First-principles data

optB88-vdW gives As substituting for Zn in Li3Zn (Fm-3m) (1 in 8) a D(E) averaged from about 0.4 eV below to about 0.4 eV above E$_{F}$ of 0.382 states/eV per atom.

GGA-PBEsol predicts that a V$_\text{Ge}^{0}$ center in GeSb$_{2}$Se$_{4}$ (R$\bar{3}$m, #166) (vs. pure elements, 28 atoms/cell) has an E$_{form}$ of 1.05 eV.

LDA gives HfTi3C2N2 (Pmm2) a D(E) averaged from about 0.4 eV below to about 0.4 eV above E$_{F}$ of 0.267 states/eV per atom.

r²SCAN gives a neutral Si-on-Ni antisite (site 3 of 3) in PtNi3Si4 (Pm) (32-atom cell) a D(E) averaged from about 0.4 eV below to about 0.4 eV above E$_{F}$ of 0.297 states/eV per atom.

r²SCAN predicts that the InBNP (11$\bar{2}$0) surface (P3m1, #156) (6.8-Å-thick slab) has an ionization potential of 4.97 eV.

GGA-PBE predicts that Ti$_{2}$ZrN$_{3}$ (Immm, #71) has a DOS at E$_{F}$ of 0.429 states/eV per atom, a G$_{VRH}$ of 161.1 GPa and a VRH Young's modulus of 400.0 GPa.

GGA-PBE gives CaSr (Pm$\bar{3}$m, #221) a K$_{0}$ of 17 GPa.

revTPSS gives a neutral Zn-on-As antisite (next to 1 Sn and 3 Zn) in ZnSnAs2 (R3m) (28-atom cell) a D(E) averaged from about 0.4 eV below to about 0.4 eV above E$_{F}$ of 0.217 states/eV per atom.